First-principles data

According to PBEsol + Boltzmann transport with a constant mean free path, Ti3SiC2 MAX phase (r2SCAN-relaxed structure) (remark: not checked against measurements) has a Δρ⊥/ρ0 (orbital, averaged over three axes, Bλ = 100 T·nm) of 1.0 %, a Δρ⊥/ρ0 (orbital, averaged over three axes, Bλ = 1000 T·nm) of 20 %, a three-axis-averaged longitudinal orbital magnetoresistance at Bλ = 100 T·nm of 0.38 % and a three-axis-averaged longitudinal orbital magnetoresistance at Bλ = 1000 T·nm of 5.4 %.
At the rev-vdW-DF2 level, a 3-layer stack of GaS in AbbA BaaB AbbA stacking (stacking notation starts at the bottom, capitals mark anions) (remark: not checked against measurements) shows a perpendicular separation of neighbouring atomic planes across the gap between layers 1 and 2 from the bottom of 3.147 Å and a perpendicular separation of neighbouring atomic planes across the gap between layers 2 and 3 from the bottom of 3.147 Å.
According to transition-state theory with Eckart tunneling on ωB97M-V//ωB97X-D3(BJ), the gas-phase reaction of Ru(CO)3 with H2O giving the oxidative-addition product RuH(OH)(CO)3 (remark: this method missed its lab check on rates; overstated, as the saddle lies below the reactants; may be far slower at low pressure) has a log₁₀[k∞(100 °C)/(cm³ molec⁻¹ s⁻¹)] of -13.2, a log₁₀[k∞(200 °C)/(cm³ molec⁻¹ s⁻¹)] of -13.2, a log₁₀[k∞(300 °C)/(cm³ molec⁻¹ s⁻¹)] of -13.2 and a log₁₀[k∞(400 °C)/(cm³ molec⁻¹ s⁻¹)] of -13.2.
According to BEEF-vdW on rescaled rev-vdW-DF2 geometries, F_Mo in Mo3Si(110) (Si-terminated, site depth 4.1 Å) (remark: the same calculation in rev-vdW-DF2 missed its lab check on pure metals) has a formation energy of substitutional F on the Mo site relative to HF(g) − 1/2 H2(g) and Mo(s) of 3.46 eV.
At the r2SCAN level, an O atom (bonded to 2 In and 1 Ga; 3.41 Å from the defect) at an O vacancy holding one H (charge +1; as H on metal; the missing O was bonded to 2 In and 1 Ga; nearest metals Ga at 1.6 Å, In at 2.1 Å, In at 2.9 Å, In at 3.1 Å and Ga at 3.2 Å) in amorphous 4:2:3 indium-gallium-zinc oxide (remark: such values missed their lab check; a learned potential made the glass) shows a ¹⁷O QCC (C_Q) of 5.64 MHz and an EFG tensor asymmetry of 0.14.
At the HSE06 + transition-state theory with a kT/h prefactor level, a Ga dangling bond (backed by two As and one O) near the interface of Al2O3 on Ga-terminated GaAs(001) (0.5 Å into the GaAs from interface 2, the lower cation-terminated (001) face of GaAs against Al2O3, total charge 0, reaction: Ga-H → bare Ga + H on a nearby anion) (remark: one path at one site in one model; not checked against measurements) shows an order of magnitude, log10(k/s⁻¹), of the forward rate with zero-point vibrational energy correction at 125 °C of -5.2 and an order of magnitude, log10(k/s⁻¹), of the forward rate with zero-point vibrational energy correction at 400 °C of 2.4.
According to transition-state theory on rev-vdW-DF2//r2SCAN+rVV10, the reaction AsH3(g) → AsH2* + H* (dissociative adsorption) at the two atoms of one dimer (bare Si and bare Si) on clean Si(001)-2×1, with one C atom just under the site (2.36 nm² cell) (remark: r2SCAN+rVV10 missed its lab check on barriers) has a base-10 logarithm of the rate constant (s⁻¹) at 800 °C, with the adsorbed state as the initial state of 10.6 and a base-10 logarithm of the rate constant (s⁻¹) at 1000 °C, with the adsorbed state as the initial state of 10.9.
At the LAK on r2SCAN geometries level, an In atom (bonded to 5 O; to 6 O without the defect; 3.33 Å from the defect) at an O vacancy holding one H (charge +1; as H on metal; the missing O was bonded to 3 In and 1 Ga; nearest metals In at 2.0 Å, Ga at 2.0 Å, In at 2.7 Å, In at 3.3 Å and Ga at 3.6 Å) in amorphous 2:1:1 indium-gallium-zinc oxide (remark: such values missed their lab check, which had only other elements; a learned potential made the glass) shows a ¹¹⁵In NMR quadrupolar coupling parameter C_Q of -310 MHz.
At the HSE06-D3(BJ)//r2SCAN+rVV10 level, the reaction PH2* → PH* + H* (decomposition of an adsorbed fragment; the group's H moves to a surface Si atom that is two bonds from its site, and its P atom bonds to a surface Si atom that is two bonds from its site) at the two atoms of one dimer (Si-PH2 and Si-H) on otherwise clean Si(001)-2×1 (2.36 nm² cell) (remark: not checked against measurements; a bare dimer is flat rather than buckled in some state) shows a ΔEr (product at best site found) of -0.54 eV.
According to HSE06-D3(BJ)//r2SCAN+rVV10, the etch step (*O)Si(OH)3 + H2O(g) → *OH + Si(OH)4(g) (H2O breaking the last Si-O back bond; once the site has reacted with 2 H2O) on OH-functionalized amorphous SiO2 at 4.1 OH/nm² (initial coordination shell of the reacting Si: 4 O at 1.61, 1.61, 1.63 and 1.65 Å, scissile bond 1.63 Å, supercell area 1.45 nm²) (remark: r2SCAN+rVV10 missed its lab check on barriers; one patch of a glass that a learned potential made; one site of one small amorphous model; the surface is metastable, as it has a lower form) has an energy barrier from the adsorbed reactants to the transition state of 1.65 eV, a TS energy relative to isolated reactants of 0.98 eV and a ΔE‡_rev (adsorbed products → TS) of 1.42 eV.
At the DD-PBE0 on HSE06 geometries level, N on As's site next to a vacancy of Ga in zinc-blende GaAs (space group F-43m) (charge -2, spin 1/2, about C1 symmetry, nucleus: Ga with 4 As at 2.46 to 2.50 Å, 2.47 Å from the atom with the most spin) (remark: the isotropic part lacks core polarization) shows a Fermi contact term for ⁶⁹Ga of 29.2 MHz and a dipolar hyperfine coupling T(⁶⁹Ga) (A∥ = A_iso + 2T) of 9.62 MHz.
According to ωB97X-D3(BJ), gaseous Sn(NEtMe)3⁻ (singlet, anion of: tris(ethylmethylamido)tin) has a Hirshfeld atomic charge of Sn of 0.20 e and a Hirshfeld charge on each ethylmethylamido ligand of -0.39 e.
According to HSE06 on r2SCAN geometries, a Zn atom (neighbours O at 1.96, 1.96, 1.98 and 2.10 Å; H at 1.79 Å; nearest metal Zn at 2.96 Å; 1.79 Å from the defect) at interstitial H (charge 0; as H on metal; nearest metals Zn at 1.8 Å, Ga at 1.9 Å, Ga at 2.8 Å, Ga at 2.8 Å and Zn at 3.1 Å) in amorphous 1:3:2 indium-gallium-zinc oxide (remark: a learned potential made the glass; this form is never the stable one in HSE06) has a s-orbital spin population in the atom's PAW sphere of -0.012 electrons, a p contribution to the atom's net spin in its projector augmented-wave (PAW) sphere of -0.001 electrons and a nd↑ − nd↓ in the atom's PAW sphere of 0.056 electrons.
According to r2SCAN, an O atom (bonded to 1 Ga and 3 Zn; 2.99 Å from the defect) at interstitial H (charge -1; as H on metal; nearest metals Zn at 1.7 Å, In at 1.9 Å, Zn at 2.8 Å, Zn at 2.9 Å and Zn at 3.2 Å) in amorphous 1:3:6 indium-gallium-zinc oxide (remark: such values missed their lab check; a learned potential made the glass; usually not the lowest form at this charge) has a ¹⁷O QCC (C_Q) of 4.52 MHz and an EFG tensor asymmetry of 0.35.
According to transition-state theory on optB88-vdW//r2SCAN+rVV10, the reaction Si(nBu)(OH)3 → Si(nBu)(OH)2* + OH* (Si(nBu)(OH)3 = butyltrihydroxysilane) on bare Mo(110) slab (surface cell area 1.12 nm², p = 10 Pa) (remark: r2SCAN+rVV10 missed its lab check on sticking probabilities) has a log k (base 10, k in s⁻¹) for the surface reaction from the adsorbed state at 250 °C of 11.7.
At the optB88-vdW//r2SCAN+rVV10 level, the reaction [C4H9S]* + TiCl4 → Cl* + [C4H9S]TiCl3 at a full inhibitor layer of butanethiol (bound by BuSH + OH* → C4H9S* + H2O; 2.7 per nm²), less one molecule per cell, on amorphous TiO2 with 4.1 OH per nm² (1.46 nm² cell) (remark: not checked against measurements; in the adsorbed product the ligand only bridges to the surface; one patch of a glass that a learned potential made) shows a ΔE, separated reactants → adsorbed products of -1.17 eV.
According to ωB97M-V//ωB97X-D3(BJ), the gas-phase dissociative ionization e⁻ + MoCpH → MoCp + H⁺ + 2 e⁻ (remark: not checked against measurements; a ground state's spin is unsure) has a minimum energy thermochemically required for the reaction at 0 K of 16.57 eV.
According to LC-ωPBE-D3(BJ)/SMD//B3LYP-D4, the Si(NH2)(OH)2-NHSiH3 + H3O⁺ acid hydrolysis reaction in water (Si–N cleavage, silicon nitride cluster model) (3 added explicit waters, c(etchant) = 1 mol/L, along the associative path) (remark: this method missed its lab check) has a ΔG(TS4) vs. separated reactants (Si–N cleavage, 25 °C) of -24.8 kJ mol⁻¹ and a ΔGPC relative to isolated reactants (T = 25 °C) of -54.5 kJ mol⁻¹.
According to HSE06, Zr_Li in ferroelectric TaLiO3 (remark: a further charge may be stable) has a highest stable charge state of 3 e and a minimum stable charge state of 0.00 e.
At the rev-vdW-DF2 level, the surface reaction H2O_ads → OH_ads + H_ads on NiAl(110), Al/Ni termination (remark: this method missed its lab check) shows an Ea from the adsorbed reactant of 0.56 eV and a transition-state energy relative to the gas-phase reactant of 0.01 eV.
At the r2SCAN-D4//ωB97X-D3(BJ) level, dissociative electron ionisation of an isolated CHFI2 molecule into CFI2⁺, atomic hydrogen and 2 outgoing electrons shows a minimum energy thermochemically required for the reaction at 0 K of 11.45 eV.
At the ωB97X-D3(BJ) level, the reactant complex of the gas-phase reaction MoF6 + cyclo[NHSiH2NHSiH2] → Mo(cyclo[NSiH2NHSiH2])F5 + HF (singlet; second reactant: a molecular model of a silazane ring of two Si; surface modeled: silicon nitride) (remark: a structure keeps a stray imaginary mode) shows a ΔS with respect to the free reactants at 298 K and 1 bar of -170.3 J/(mol K).
According to r2SCAN, an In atom (with a share of the trapped electrons; neighbours O at 2.12, 2.14, 2.15 and 2.21 Å; nearest metal In at 2.90 Å; 1.83 Å from the defect) at an O vacancy (charge 0; the missing O was bonded to 2 In and 1 Ga; nearest metals In at 1.7 Å, In at 1.8 Å, Ga at 2.2 Å, In at 3.6 Å and Zn at 3.8 Å) in amorphous In-Ga-Zn oxide (In:Ga:Zn = 10:1:1) (remark: not checked against measurements; a learned potential made the glass; it may ionize in a larger cell; with the core hole its sign may differ) has a ΔEB(In 1s, initial state) with respect to the pristine-film In average of 0.21 eV and an initial-state In 1s core-level binding energy shift relative to the same atom in the defect-free structure of 0.22 eV.
At the B2GP-PLYP-D3(BJ)//ωB97X-D3(BJ) level, the gas-phase dissociative electron attachment e⁻ + GaMeF2 → GaF2⁻ + CH3 (remark: not checked against measurements) shows a minimum energy thermochemically required for the reaction at 0 K of 0.44 eV.
According to ωB97X-D3(BJ), gaseous Ru(CO)⁻ (doublet, anion of: carbonylruthenium) has a Hirshfeld atomic charge of Ru of -0.52 e, a Hirshfeld (stockholder) charge of bound CO of -0.48 e, an integrated spin density on the Ru atom (Hirshfeld partitioning) of 1.04 and an unpaired spin population on the carbon monoxide ligand from Hirshfeld analysis of -0.04.
At the r2SCAN+rVV10 level, the reaction Br(g) → Br(surface) on initially bare Si0.5Ge0.5(100), with buckled dimers (p(2×2)), after adsorbing 1.6 Br per nm² (1.23 nm² cell) (remark: this method missed its lab check on metals; one random arrangement of the alloy) shows an integral reaction energy at this coverage, averaged from zero coverage of -3.38 eV.
At the r2SCAN+rVV10 level, Si2Cl6 adsorbed on Ru(0001) precovered with 1 ML H in fcc hollows (coverage 0.99 × 10¹⁴ cm⁻², molecular state) shows a closest nonbonded contact between adsorbate Cl and surface Ru of 3.86 Å, a largest change in Si–Si bond distance upon adsorption of 0.032 Å and a largest change in Si–Cl bond distance upon adsorption of 0.003 Å.
According to RPBE//r2SCAN+rVV10, the reaction NH2(surface) + HF(g) → F(surface) + NH3(g) on GaN(0001), with NH2 on three in four of the top Ga atoms and NH3 on the rest, after replacing 2.9 NH2 per nm² by F (1.05 nm² cell) (remark: not checked against measurements; the polar slab has an unscreened field) has an integral reaction energy at this coverage, averaged from zero coverage of -1.38 eV and an incremental reaction energy, averaged from 1.0 per nm² up to this coverage of -1.30 eV.
According to r2SCAN+rVV10, polar orthorhombic HfO2 (No. 29) with 3.12% of the anions replaced by N and 1.56% of the O sites vacant to balance charge (Hf32O61N2 supercell, zero stress) has a density ρ of 10.493 g cm⁻³ and an effective polar phonon wavenumber of 314 cm^-1.
At the rev-vdW-DF2 level, *AlH(CH3)2 → *Al(CH3)2 + *H on theta-CuAl2(001) (Al-terminated) shows an Al-H bond length in the transition state (breaking bond) of 2.59 Å, a magnitude of the TS imaginary frequency with the slab atoms held fixed of 84 cm^-1, a net atomic Bader charges summed over the adsorbate in the transition state of -0.61 e and a ZPE correction to the forward barrier of -0.06 eV.
At the PBE0-D4//rev-vdW-DF2 level, the sublimation Ga2(C5H9O2)2(Et)4(s) → Ga2(C5H9O2)2(Et)4(g) (C5H9O2 has SMILES [O-]CC1CCCO1) (hypothetical P21/c molecular crystal with 4 formula units in the primitive cell, packing taken from the Al analog) (remark: the same calculation in rev-vdW-DF2 missed its lab check on differences between like compounds) shows an electronic sublimation energy (no vibrational corrections) of 120.1 kJ mol⁻¹, a Δ_subH at 298 K (approximated by static Δ_subE − 2RT) of 115.1 kJ mol⁻¹ and a static sublimation energy (D4 dispersion term only) of 133.8 kJ mol⁻¹.
At the PBEsol ΔSCF on r2SCAN+rVV10 geometries level, a surface Zr atom (bonded to 6 O, and to O of the adsorbate; 1.3 Å below the adsorbate-free surface's top heavy atom; one of 2 alike) beside reacted acetic acid (split into C2H3O2 (on Zr) and H (on O)) on bare monoclinic ZrO2(-111) (coverage 0.75 per nm²) (remark: its lab check passed, but had no case like this; other products may be lower; less sure for a transition metal in a compound) shows a Zr 3d5/2 CLS relative to the substrate component of 0.08 eV.